Simulation summary

* tetragonal Co2CeP2 (space group I4/mmm): SevenNet-0 (machine-learned potential) lowest zone-centre optic mode frequency (negative when imaginary) 109.7 cm⁻¹
* ZrTe (space group P-6m2), +0.75% uniaxial strain along [11-20]: DFT (PBEsol) lowest zone-centre optic mode frequency (negative when imaginary) 207.4 cm⁻¹
* tetragonal AuTiZr2 (space group P4/mmm): WC lowest zone-centre optic mode frequency (negative when imaginary) 98.93 cm⁻¹
* trigonal Ga3As2Sb (space group P3m1): r2SCAN meta-GGA lowest zone-centre optic mode frequency (negative when imaginary) 48.68 cm⁻¹, κ_l,avg (300 K) 24.64 W/(m K), κ_L perpendicular to c at 300 K 26.51 W/(m K), c-axis component of the lattice thermal conductivity tensor at 300 K 20.91 W/(m K), average κ_L at 300 K (isotopically pure) 25.24 W/(m K)
* orthorhombic Au2BaP4 (space group Fddd), (010)-plane biaxial strain: +2%: HISS lowest zone-centre optic mode frequency (negative when imaginary) 13.23 cm⁻¹
* hexagonal TaN (space group P-62m), at 8 GPa: PET-MAD-S 1.6 (machine-learned potential) lowest zone-centre optic mode frequency (negative when imaginary) 165.9 cm⁻¹
* tetragonal TiCdK2O4 (space group I-4): r2SCAN meta-GGA lowest zone-centre optic mode frequency (negative when imaginary) 74.94 cm⁻¹, one-third of the trace of the high-frequency dielectric tensor 3.138, n_∞ (orientational average) 1.772, signed birefringence (n_ε − n_ω) -0.040
* orthorhombic InSBr (space group Pmn21): MACE-MPA-0+D3(BJ) (machine-learned potential) lowest zone-centre optic mode frequency (negative when imaginary) 39.98 cm⁻¹